DFT results

compound & space group & system & theory & remark & total magnetic moment per atom [Bohr magnetons per atom] & observed \\
\hline
IrCo & P4/mmm, no. 123 & - & DFT (PBEsol) & - & 0.45 & - \\
TiCrN2 & P4/mmm & - & DFT (PBE) & - & 0.61 & - \\
MnTiAsSb & P3m1 & - & DFT (PBEsol) & - & 0.85 & - \\
alpha-titanous chloride & - & ultrathin sheet, layer count 2 & optB88-vdW & - & 0.25 & - \\
MnFeS2O8 & C2/m & - & hybrid DFT (HSE06) & - & 0.75 & - \\
Ni3Cu & Pm-3m, no. 221 & - & DFT (PBE) & - & 0.36 & - \\
NiPtCo & P4/nmm, no. 129 & (100) facet, 3.9 Å thick film & DFT (PBEsol) & doubtful & 0.99 & - \\
FeCo & Pm-3m, no. 221 & - & PBE+D2 & - & 2.25 & saturation moment per atom 2.35 μB (CuZn type, 0 K, ordered state) \\